DFT results

Crystal & Space group & Case & Theory & Result \\
\hline
CuIn$_{4}$Pt$_{2}$ & R$\bar{3}$m & (11$\bar{2}$0) facet, d$_{slab}$ = 4.3 Å & DFT (LDA) & work function 4.28 eV \\
Ag4SnBi & F-43m & Si substituting for Bi, 1 in 4 & DFT (PBEsol) & electronic DOS in a window of about ±0.4 eV centered on the Fermi energy 0.342 states/eV per atom \\